Computed values

| compound | system | functional | remark | result |
|---|---|---|---|---|
| a-In–Ga–Zn–O with cation ratio In:Ga:Zn = 1:4:1 | Ga atom (neighbours O at 1.83, 1.88, 1.89 and 1.90 Å; nearest metal Zn at 2.94 Å; 2.71 Å from the defect) at interstitial H (charge 0; as H on metal; nearest metals Zn at 1.7 Å, Ga at 2.1 Å, Ga at 2.6 Å, Ga at 2.7 Å and Ga at 3.1 Å) | HSE06 on r2SCAN geometries | a learned potential made the glass; this form is never the stable one in HSE06 | s-orbital spin population in the atom's PAW sphere -0.001 electrons; p contribution to the atom's net spin in its projector augmented-wave (PAW) sphere -0.002 electrons; spin-up minus spin-down d occupation in the atom's PAW sphere 0.000 electrons |
| amorphous InGaZnO$_4$ generated with a cooling rate of 3 K/ps | In atom (neighbours O at 2.13, 2.14, 2.21, 2.23 and 2.30 Å; nearest metal Zn at 2.90 Å; 2.03 Å from the defect) with the most spin in its sphere at an O vacancy (charge +1; the missing O was bonded to 2 In, 1 Ga and 1 Zn; nearest metals Zn at 1.8 Å, In at 2.0 Å, Ga at 2.1 Å, In at 3.1 Å and Ga at 3.6 Å) | LAK on r2SCAN geometries | a learned potential made the glass; it may ionize in a larger cell; this form is never the stable one in HSE06 | s-orbital spin population in the atom's PAW sphere 0.086 electrons; p contribution to the atom's net spin in its projector augmented-wave (PAW) sphere 0.072 electrons; spin-up minus spin-down d occupation in the atom's PAW sphere 0.007 electrons |
| non-crystalline Ga-Zn oxide of metal composition Ga:Zn = 5:1 | Ga atom (neighbours O at 1.87, 1.94, 2.02 and 2.04 Å; H at 1.68 Å; nearest metal Ga at 3.02 Å; 1.68 Å from the defect) at an O vacancy holding one H (charge 0; as H on metal; the missing O was bonded to 3 Ga; nearest metals Ga at 1.5 Å, Ga at 1.8 Å, Ga at 2.1 Å, Ga at 3.2 Å and Ga at 3.7 Å) | HSE06 on r2SCAN geometries | a learned potential made the glass; this form is never the stable one in HSE06 | s-orbital spin population in the atom's PAW sphere 0.023 electrons; p contribution to the atom's net spin in its projector augmented-wave (PAW) sphere 0.035 electrons; spin-up minus spin-down d occupation in the atom's PAW sphere 0.008 electrons |
| non-crystalline In-Ga oxide of metal composition In:Ga = 1:1 | Ga atom (neighbours O at 1.84, 1.95, 2.02 and 2.06 Å; nearest metal Ga at 2.73 Å; 1.74 Å from the defect) with the most spin in its sphere at an O vacancy (charge +1; the missing O was bonded to 1 In and 2 Ga; nearest metals Ga at 1.7 Å, Ga at 1.8 Å, In at 2.5 Å, In at 3.5 Å and In at 3.8 Å) | HSE06 on r2SCAN geometries | a learned potential made the glass; this form is never the stable one in HSE06 | s-orbital spin population in the atom's PAW sphere 0.074 electrons; p contribution to the atom's net spin in its projector augmented-wave (PAW) sphere 0.087 electrons; spin-up minus spin-down d occupation in the atom's PAW sphere 0.011 electrons |
| a-In–Ga–Zn–O with cation ratio In:Ga:Zn = 2:1:3 | H atom (neighbours Zn at 1.61 Å (which has 3 O), Zn at 1.74 Å (4 O), Zn at 1.88 Å (4 O); nearest O at 2.17 and 2.47 Å) at interstitial H (charge 0; as H on metal; nearest metals Zn at 1.6 Å, Zn at 1.7 Å, Zn at 1.9 Å, Zn at 3.2 Å and Zn at 3.2 Å) | HSE06 on r2SCAN geometries | a learned potential made the glass; the structure isn't a minimum in HSE06; this form is never the stable one in HSE06 | s-orbital spin population in the atom's PAW sphere 0.146 electrons |
| non-crystalline Ga-Zn oxide of metal composition Ga:Zn = 1:5 | Ga atom (neighbours O at 1.80, 1.83 and 1.89 Å; nearest metal Ga at 2.67 Å; 1.67 Å from the defect) with the most spin in its sphere at an O vacancy (charge +1; the missing O was bonded to 2 Ga and 1 Zn; nearest metals Ga at 1.4 Å, Ga at 1.7 Å, Zn at 2.6 Å, Zn at 3.1 Å and Zn at 3.2 Å) | HSE06 on r2SCAN geometries | a learned potential made the glass; the structure isn't a minimum in HSE06; this form is never the stable one in HSE06 | s-orbital spin population in the atom's PAW sphere 0.047 electrons; p contribution to the atom's net spin in its projector augmented-wave (PAW) sphere 0.097 electrons; spin-up minus spin-down d occupation in the atom's PAW sphere 0.016 electrons |
| a-In–Ga–Zn–O with cation ratio In:Ga:Zn = 1:3:6 | Zn atom (neighbours O at 1.84, 1.90 and 1.98 Å; nearest metal Ga at 2.68 Å; 2.21 Å from the defect) at an O vacancy (charge +1; the missing O was bonded to 2 Ga and 2 Zn; nearest metals Ga at 1.8 Å, Zn at 2.2 Å, Zn at 2.4 Å, Ga at 3.0 Å and Zn at 3.1 Å) | LAK on r2SCAN geometries | a learned potential made the glass; it may ionize in a larger cell; this form is never the stable one in HSE06 | s-orbital spin population in the atom's PAW sphere 0.003 electrons; p contribution to the atom's net spin in its projector augmented-wave (PAW) sphere 0.015 electrons; spin-up minus spin-down d occupation in the atom's PAW sphere 0.015 electrons |
| am-Ga$_2$O$_3$ | O atom (neighbours Ga at 1.87 Å (which has 3 O), Ga at 1.95 Å (5 O), Ga at 1.95 Å (4 O); 1.91 Å from the defect) at an O vacancy holding one H (charge 0; as H on metal; the missing O was bonded to 3 Ga; nearest metals Ga at 1.2 Å, Ga at 1.8 Å, Ga at 2.5 Å, Ga at 3.1 Å and Ga at 3.2 Å) | HSE06 on r2SCAN geometries | a learned potential made the glass; this form is never the stable one in HSE06 | s-orbital spin population in the atom's PAW sphere 0.004 electrons; p contribution to the atom's net spin in its projector augmented-wave (PAW) sphere 0.073 electrons |
| a-In–Ga–Zn–O with cation ratio In:Ga:Zn = 2:3:1 | In atom (neighbours O at 2.11, 2.11, 2.12, 2.19 and 2.25 Å; nearest metal In at 3.14 Å; 2.17 Å from the defect) at an O vacancy (charge +1; the missing O was bonded to 3 In; nearest metals In at 1.7 Å, In at 2.2 Å, In at 2.3 Å, Ga at 3.1 Å and Zn at 3.4 Å) | LAK on r2SCAN geometries | a learned potential made the glass; this form is never the stable one in HSE06 | s-orbital spin population in the atom's PAW sphere 0.010 electrons; p contribution to the atom's net spin in its projector augmented-wave (PAW) sphere 0.008 electrons; spin-up minus spin-down d occupation in the atom's PAW sphere 0.006 electrons |
| non-crystalline In-Ga oxide of metal composition In:Ga = 2:1 | Ga atom (neighbours O at 1.84, 1.86, 1.88 and 2.19 Å; H at 2.05 Å; nearest metal Ga at 2.88 Å; 1.93 Å from the defect) at an O vacancy holding one H (charge 0; as H on metal; the missing O was bonded to 2 In and 2 Ga; nearest metals Ga at 1.9 Å, Ga at 2.1 Å, In at 2.2 Å, In at 2.6 Å and Ga at 3.4 Å) | HSE06 on r2SCAN geometries | a learned potential made the glass; it may ionize in a larger cell; this form is never the stable one in HSE06 | s-orbital spin population in the atom's PAW sphere 0.019 electrons; p contribution to the atom's net spin in its projector augmented-wave (PAW) sphere 0.022 electrons; spin-up minus spin-down d occupation in the atom's PAW sphere 0.010 electrons |
| a-In–Ga–Zn–O with cation ratio In:Ga:Zn = 1:1:4 | O atom (neighbours Zn at 1.88 Å (which has 4 O), In at 2.06 Å (3 O), In at 2.14 Å (5 O); 2.91 Å from the defect) at an O vacancy holding one H (charge 0; as H on metal; the missing O was bonded to 2 In and 2 Zn; nearest metals In at 1.9 Å, In at 2.2 Å, Zn at 2.3 Å, Zn at 2.5 Å and In at 3.5 Å) | LAK on r2SCAN geometries | a learned potential made the glass; it may ionize in a larger cell; this form is never the stable one in HSE06 | s-orbital spin population in the atom's PAW sphere 0.007 electrons; p contribution to the atom's net spin in its projector augmented-wave (PAW) sphere 0.065 electrons |
| a-In–Ga–Zn–O with cation ratio In:Ga:Zn = 5:1:6 | In atom (neighbours O at 2.12, 2.17, 2.18, 2.18, 2.24 and 2.24 Å; nearest metal Zn at 2.88 Å; 3.36 Å from the defect) at interstitial H (charge 0; as H on metal; nearest metals Zn at 1.7 Å, In at 2.5 Å, Zn at 3.1 Å, In at 3.1 Å and In at 3.3 Å) | LAK on r2SCAN geometries | a learned potential made the glass; the structure isn't a minimum in HSE06; this form is never the stable one in HSE06 | s-orbital spin population in the atom's PAW sphere -0.002 electrons; p contribution to the atom's net spin in its projector augmented-wave (PAW) sphere -0.002 electrons; spin-up minus spin-down d occupation in the atom's PAW sphere 0.000 electrons |
| non-crystalline Ga-Zn oxide of metal composition Ga:Zn = 1:1 | Zn atom (neighbours O at 1.88, 1.94 and 1.94 Å; nearest metal Ga at 2.80 Å; 2.35 Å from the defect) at an O vacancy holding one H (charge 0; as H on metal; the missing O was bonded to 1 Ga and 3 Zn; nearest metals Zn at 1.7 Å, Zn at 2.0 Å, Ga at 2.2 Å, Zn at 2.3 Å and Ga at 3.3 Å) | LAK on r2SCAN geometries | a learned potential made the glass; this form is never the stable one in HSE06 | s-orbital spin population in the atom's PAW sphere 0.007 electrons; p contribution to the atom's net spin in its projector augmented-wave (PAW) sphere 0.019 electrons; spin-up minus spin-down d occupation in the atom's PAW sphere 0.021 electrons |
| a-In–Ga–Zn–O with cation ratio In:Ga:Zn = 3:2:1 | In atom (neighbours O at 2.10, 2.11, 2.16, 2.17 and 2.21 Å; nearest metal Zn at 3.37 Å; 5.11 Å from the defect) at an O vacancy (charge +1; the missing O was bonded to 3 In; nearest metals In at 2.1 Å, In at 2.2 Å, In at 2.3 Å, Ga at 3.0 Å and Ga at 3.4 Å) | LAK on r2SCAN geometries | a learned potential made the glass; it may ionize in a larger cell; this form is never the stable one in HSE06 | s-orbital spin population in the atom's PAW sphere 0.003 electrons; p contribution to the atom's net spin in its projector augmented-wave (PAW) sphere 0.001 electrons; spin-up minus spin-down d occupation in the atom's PAW sphere 0.000 electrons |
| a-In–Ga–Zn–O with cation ratio In:Ga:Zn = 1:1:2 | In atom (neighbours O at 2.10, 2.11, 2.12, 2.14 and 2.36 Å; nearest metal Ga at 3.22 Å; 4.22 Å from the defect) at an O vacancy holding one H (charge 0; as H on metal; the missing O was bonded to 1 In, 1 Ga and 2 Zn; nearest metals In at 2.0 Å, In at 2.0 Å, Zn at 2.1 Å, Ga at 2.6 Å and Zn at 3.3 Å) | LAK on r2SCAN geometries | a learned potential made the glass; it may ionize in a larger cell; this form is never the stable one in HSE06 | s-orbital spin population in the atom's PAW sphere 0.005 electrons; p contribution to the atom's net spin in its projector augmented-wave (PAW) sphere 0.001 electrons; spin-up minus spin-down d occupation in the atom's PAW sphere 0.000 electrons |
| a-In–Ga–Zn–O with cation ratio In:Ga:Zn = 1:3:2 | Ga atom (neighbours O at 1.85, 1.88 and 1.89 Å; nearest metal Ga at 2.87 Å; 1.87 Å from the defect) with the most spin in its sphere at an O vacancy holding one H (charge 0; as H on metal; the missing O was bonded to 3 Ga; nearest metals Ga at 1.9 Å, Ga at 1.9 Å, Ga at 2.0 Å, Ga at 3.3 Å and Ga at 3.3 Å) | r²SCAN | a learned potential made the glass; it may ionize in a larger cell; this form is never the stable one in HSE06 | s-orbital spin population in the atom's PAW sphere 0.180 electrons; p contribution to the atom's net spin in its projector augmented-wave (PAW) sphere 0.126 electrons; spin-up minus spin-down d occupation in the atom's PAW sphere 0.000 electrons |